Calculated properties

Formula	Symmetry	System	Theory	Result
ZrNbAs2	P63mc	-	SevenNet-l3i5 (machine-learned potential)	shear modulus (Hill average) 44.27 GPa; Young's modulus (Hill average) 119.7 GPa; elastic constant C11 161.4 GPa; elastic constant C12 102.6 GPa; elastic constant C13 132.0 GPa; elastic constant C33 184.4 GPa
YLu2F3Br6	No. 12	+1% [001] uniaxial strain, lateral dimensions fixed	r2SCAN+D3(BJ)	calculated smallest direct gap 4.329 eV